DFT results

Q: What does MACE-MPA-0 (machine-learned potential) give for PdNiTi2La [I4mm, no. 107]?
A: The B0 is 90 GPa.

Q: What does HSE06 give for ZnNi2Sc3 [P4/mmm, no. 123]?
A: The lowest optical phonon frequency at Γ (imaginary shown as negative) is 91.22 cm^-1.

Task: estimate the LDA result for ordered Ge0.4Si0.6 [R3m, no. 160].
Answer: formation energy per atom 0.02 eV/atom

Task: estimate the PET-OMat-S+D3(BJ) (machine-learned potential) result for ordered Sn0.5Si0.5Se2 [P-1, no. 2].
Answer: mean atomic volume 23.7 Å³ per atom

Task: estimate the HSE03 result for In5B2AsSb6 [R3m, no. 160].
Answer: mean atomic volume 29.2 Å³ per atom

Task: estimate the PET-OMat-S (machine-learned potential) result for ordered TiNiGe0.5Si0.5 [R3m, no. 160].
Answer: mean atomic volume 14.8 Å³ per atom

Q: What does r²SCAN give for Hf2MoCu [P4/mmm] (on the lattice of Hf2MoPt)?
A: The electrical resistivity at 300 K is 28.6 μΩ-cm.

Q: What does SevenNet-0+D3(BJ) (machine-learned potential) give for Sn4Al2O11 [P-1, no. 2]?
A: The B0 is 131 GPa.

Q: What does rev-vdW-DF2 give for Pd2ScMg2 [C2/m, no. 12]?
A: The calculated Eg is 0.00 eV.

Task: estimate the PBEsol result for WMo2Ru5 [Fmm2].
Answer: lowest optical phonon frequency at Γ (imaginary shown as negative) 99.64 cm^-1, total EPC strength λ 0.612 and electron mean free path λ (300 K) 4.273 nm

Task: estimate the LDA result for Cs2PbF6 [P-3m1].
Answer: directional harmonic mean hole mass ⟨1/mh*⟩⁻¹ 5.000 mₑ, GH 14.95 GPa, isotropic Young's modulus in the Voigt–Reuss–Hill (VRH) scheme 39.14 GPa, elastic constant C11 55.01 GPa and elastic constant C12 26.79 GPa

Q: What does MACE-MPA-0 (machine-learned potential) give for VZrHf2N4 [Pmmm, no. 47]?
A: The mean atomic volume is 11.2 Å³ per atom.

Q: What does r²SCAN give for chalcopyrite ZnGeAs2 (+3.6% biaxial strain in the (110) plane, other dimensions held)?
A: The energy relative to the unstrained structure is 28.70 meV atom⁻¹ and the mean in-plane stress σ∥ (positive = tensile) is 5.219 GPa.

Q: What does PBEsol give for Nb4CN [P-3m1, no. 164]?
A: The formation energy per atom is -0.76 eV/atom.

Q: What does GFN1-xTB (tight binding) give for Al2B6N5P3 [P3m1, no. 156] (-4.5% biaxial strain in the (0001) plane)?
A: The energy relative to the unstrained structure is 45.63 meV atom⁻¹ and the mean in-plane stress σ∥ (positive = tensile) is -15.25 GPa.

Q: What does r²SCAN give for AlTa [P63/mmc, no. 194]?
A: The ab-plane ρ × λ is 9.144 10⁻¹⁶ Ω m² and the product of resistivity and electron mean free path along the c direction is 24.73 10⁻¹⁶ Ω m².